| compound | symmetry | case | method | result |
|---|---|---|---|---|
| rock-salt YSe | Fm3̄m, cubic | biaxial ε_∥ = -1.2%, (001) plane | DFT (PBEsol) | DOS within ~0.2 eV of E_F 0.476 states/eV per atom; ⟨v_F⟩ 8.638 10⁵ m/s; E_strain 5.061 meV per atom; mean in-plane stress σ_∥ (positive = tensile) -3.020 GPa |
| Sn₂NiCo₂S₂ | C2/m, monoclinic | - | RPBE | DOS within ~0.2 eV of E_F 0.749 states/eV per atom |
| TiLuO₂S | P4/mmm, tetragonal | - | DFT (PBE) | DOS within ~0.2 eV of E_F 0.328 states/eV per atom |
| VBiSe₄ | P6̄m2, hexagonal | - | MS2 | DOS within ~0.2 eV of E_F 0.448 states/eV per atom; spin polarization near E_F 21.58 %; largest local spin magnetic moment μ_spin 1.201 μ_B |